First-principles data

Formula, Functional, Remark, Result
C2/m Sr2Ru3O10(110) on R-3m RbNdS2(10-14), r²SCAN+rVV10 with HSE06 band edges, this method failed a lab check: a barrier's change between two metals on one substrate; 4f levels left out, electron barrier 2.43 eV; hole barrier 0.65 eV
bilayer VF4, r²SCAN+rVV10, -, work of separation 0.246 J/m²; shear stiffness 38.2 GPa/nm; gap between the layers' outermost nuclei 1.415 Å
monolayer MoTeSe stacked on monolayer ZrSSe, r²SCAN+rVV10 with HSE06 band edges, this method failed a lab check: barrier for holes, hole barrier from the lower sheet into the upper -0.504 eV
orthorhombic CuTe(001)/cubic LaMg2(111), r²SCAN+rVV10, -, work of separation 1.66 J/m²; shortest distance across 2.71 Å; contact potential 1.45 eV